According to r²SCAN+rVV10, the (101) CaSbS₂Br surface (space group Pnma, No. 62) has an ionization energy of 6.25 eV.